* BaLaScO4 (I4mm): DFT-r2SCAN CBM effective mass 0.68 m0